Simulation summary

GFN1-xTB (tight binding) predicts that platinum disulphide (No. 205) has a density of states within about 0.4 eV of the Fermi level of 0.537 states/eV per atom and an energy relative to the octahedral (1T) structure of -174.5 meV/atom.
LDA predicts that FeCo3Pt2 (P3m1) has a density of states within about 0.4 eV of the Fermi level of 1.118 states/eV per atom, a spin polarisation near the Fermi level of -31.55 % and a largest spin moment on one atom of 2.728 μB.
PBE+D3(BJ) gives Ta<sub>2</sub>WMoS<sub>8</sub> (No. 8) (ε<sub>biax</sub> = +0.8% in the (001) plane) a density of states within about 0.4 eV of the Fermi level of 0.411 states/eV per atom, an energy relative to the unstrained cell of 0.901 meV/atom and a mean in-plane stress, positive in tension of 1.034 GPa.
optB88-vdW gives Sn<sub>2</sub>WMoS<sub>8</sub> (No. 25) (uniaxial strain ε = +3% along [100]) a density of states within about 0.4 eV of the Fermi level of 0.311 states/eV per atom.